At the HSE06 level, TaMo2 (Cmcm) shows a lowest zone-centre optic mode frequency (negative when imaginary) of 121.1 cm^-1.

According to PET-OMAD-S (machine-learned potential), chalcopyrite zinc silicon nitride (-1.2% isotropic strain within the (001) plane) has a κ_l,avg (300 K) of 51.02 W/m-K, a 300 K lattice thermal conductivity (LTC) transverse to the c axis of 50.56 W/m-K, a c-axis component of the lattice thermal conductivity tensor at room temperature of 51.93 W/m-K and an isotropic average of the lattice thermal conductivity tensor at room temperature in the absence of isotopic disorder of 54.12 W/m-K.

According to PBEsol, Y2RuCoZn (No. 44) has an E_form of -0.30 eV per atom.

At the HSE06 level, MgZr3 (I4/mmm) (-0.75% biaxial strain in the (001) plane) shows a volume of 22.3 A^3/atom.

According to HSE06, NiZnGaAl (No. 216) (remark: doubtful: it includes the strain energy of another functional's geometry) has an E_form of -0.08 eV per atom.

According to PET-OMat-S (machine-learned potential), MgZnS2 (No. 115) (-1% isotropic strain within the (001) plane) has a volume of 21.5 A^3/atom.

At the PBEsol+D3 level, GeSiC2 (No. 187) (uniaxial strain ε = +1.5% along [1-100]) shows a computed bandgap of 1.57 eV.

At the r2SCAN+SOC level, TiAu4 (I4/m) (-0.75% uniaxial strain along [100]) shows a computed bandgap of 0.00 eV.

At the PBEsol level, HZO (No. 119) (P = 2.5 GPa) shows a volume of 13.8 A^3/atom.

According to PBEsol, CdZn4Te5 (No. 156) has a conduction-band effective mass of 0.08 m₀.

According to PBEsol, TiSiC2 (No. 31) has a G_Hill of 73.54 GPa, a Hill Young's modulus E_H of 195.3 GPa, a ν_H of 0.328, a polycrystalline longitudinal sound velocity of 8.945 km s⁻¹ and a polycrystalline transverse sound velocity of 4.526 km s⁻¹.

According to LDA, Cs2Na2MgZnO4 (No. 5) (remark: doubtful) has a directionally averaged hole effective mass (harmonic mean) of 1.907 m₀.

At the r2SCAN level, Zr2NbC2 (No. 15) (constrained to the Ta2NbC2 lattice) shows a mean nearest-neighbour distance of 2.118 Å and a mean distance between the zirconium site and the 4 closest atoms of 2.235 Å.

At the r2SCAN level, WZ gallium arsenide (+2.25% shear, axes [0001] and [11-20]) shows a lowest zone-centre optic mode frequency (negative when imaginary) of 60.77 cm^-1.

According to PET-OMAD-S (machine-learned potential), V4InC2As (P-6m2) has a lowest zone-centre optic mode frequency (negative when imaginary) of 82.54 cm^-1.

At the r2SCAN level, Li2MgSnSe4 (No. 82) (remark: without LO-TO splitting) shows a highest-frequency Γ mode without LO–TO splitting of 340 cm^-1.